Within r²SCAN, Co3ScSiC (P6/mmm) is found to have a bulk elastic modulus of 226 GPa. Nb4SrO6 (P4/mmm) was studied in r²SCAN, where its bulk elastic modulus equals 207 GPa. Within r2SCAN+rVV10, CuKSe2 (Pmmm) is found to have a bulk elastic modulus of 34 GPa. Within r²SCAN, CuPd3Mg4 (R-3m) is found to have a bulk elastic modulus of 96 GPa. Within r²SCAN, Fe2Mo Laves phase (P63/mmc) is found to have a bulk elastic modulus of 201 GPa. IrNiSi (F-43m) was studied in r²SCAN, where its bulk elastic modulus equals 233 GPa. In2AgTe3I (Cm) was studied in r2SCAN+rVV10, where its bulk elastic modulus equals 24 GPa. Within r²SCAN, GaMn3 (I4/mmm) is found to have a bulk elastic modulus of 76 GPa. CoNi2Sn4 (C2/m) was studied in r²SCAN, where its bulk elastic modulus equals 116 GPa. Ga3Pd2Ce (P6/mmm) was studied in r2SCAN+rVV10, where its bulk elastic modulus equals 117 GPa. Te2Se (P63mc) was studied in r2SCAN+rVV10, where its bulk elastic modulus equals 28 GPa. Within r²SCAN, ZnBa2GeSi2 (Fmmm) is found to have a bulk elastic modulus of 54 GPa. Sn2Ga3Ir6B2 (P-62m) was studied in r²SCAN, where its bulk elastic modulus equals 208 GPa. Fe3Ni12Ge (P4/mmm) was studied in r²SCAN, where its bulk elastic modulus equals 211 GPa. Within r²SCAN, Pt5HoSi (P4/mmm) is found to have a bulk elastic modulus of 208 GPa. RbK2Au3P2 (R-3m) was studied in r2SCAN+rVV10, where its bulk elastic modulus equals 30 GPa. When Ge (Fd-3m) is measured, the bulk modulus is 75.2 GPa (single crystal, 298 K, from single-crystal stiffnesses). Within r2SCAN+rVV10, germanium is found to have a bulk elastic modulus of 74 GPa. Ru2LaSi2 (I4/mmm) (no spin) was studied in r²SCAN, where its bulk elastic modulus equals 126 GPa. K3SbS3 (P213) was studied in r2SCAN+rVV10, where its bulk elastic modulus equals 19 GPa. Within r²SCAN, NiZrSi (Pnma) is found to have a bulk elastic modulus of 173 GPa. Within r²SCAN, PdNi2Th2 (P4/mbm) is found to have a bulk elastic modulus of 116 GPa. NiTh2Si2 (C2/m) was studied in r²SCAN, where its bulk elastic modulus equals 112 GPa. When KBr (Fm-3m) is measured, the bulk modulus is 14.9 GPa (300 K). rock salt potassium bromide was studied in r2SCAN+rVV10, where its bulk elastic modulus equals 18 GPa. Within r²SCAN, Ir3Ca5O12 (P-62m) is found to have a bulk elastic modulus of 135 GPa. Fe2BaH6 (P6/mmm) was studied in r²SCAN, where its bulk elastic modulus equals 63 GPa. Os2ThB2 (Fddd) was studied in r²SCAN, where its bulk elastic modulus equals 223 GPa. Hf3GaN2 (P63/mmc) was studied in r²SCAN, where its bulk elastic modulus equals 197 GPa. NaLa(CO3)2 (Pmc21) was studied in r2SCAN+rVV10, where its bulk elastic modulus equals 81 GPa. MgB2C2 (Pnnm) was studied in r²SCAN, where its bulk elastic modulus equals 147 GPa. TlMoTi2 (P4/mmm) was studied in LDA, where its bulk elastic modulus equals 149 GPa. Within r²SCAN, WSc2O6 (P42/mnm) is found to have a bulk elastic modulus of 201 GPa. Within r²SCAN, Al4FeMn3 (P4/mmm) is found to have a bulk elastic modulus of 105 GPa.